Simulation summary

When CsCl-type CsI (Pm-3m) is calculated with PBEsol, the hole mass (harmonic mean over directions) is 0.856 m_e, the shear modulus (Hill average) is 7.89 GPa, the Young's modulus (Hill average) is 19.62 GPa, the elastic constant C11 is 24.84 GPa and the elastic constant C12 is 6.74 GPa. When it is measured, the shear modulus is 7.3 GPa (CsCl type), the Young's modulus is 18 GPa (cubic, 293 K, polycrystal average from single-crystal data), the C11 is 24.46 GPa (CsCl type, single crystal, 298 K, adiabatic) and the C12 is 6.7 GPa (300 K).